First-principles data

r²SCAN+rVV10 run on α-cristobalite SiO2(101) with 4.9 single silanols per nm², loss peak (mostly the antisymmetric C-H stretch of CH3 bonded to Si) in the infrared difference spectrum (after less before, reacting groups only, field normal to the surface, 20 cm-1 line width) of the step O-SiMe3* + AlCl3 → O-AlCl2* + SiMe3Cl (earlier: SiMe3(NMe2) binds at O-H and loses NMe2 as HNMe2), 1.6 nm² cell (remark: not checked against measurements; the product may have lower forms) finished: infrared intensity lost (per cell, as that of one line of the same height) = 16 km/mol
r²SCAN on HSE06 geometries run on monoclinic hafnium dioxide, Ti_Hf-S_O complex, charge +1, spin 1/2, on the O site with 3 Hf at a mean 2.08 Å, about C1 symmetry, nucleus: Ti with 6 O at 1.87 to 2.45 Å and 1 S at 2.32 Å, part of the defect, 2.32 Å from the atom with the most spin (remark: transition-metal guests' couplings missed their lab check; this charge is never the stable one; in a test radical the isotropic part was over 25% off the all-electron value) finished: isotropic ⁴⁷Ti hyperfine coupling a = 0.36 MHz, axial ⁴⁷Ti hyperfine coupling b (A∥ = a + 2b) = -0.61 MHz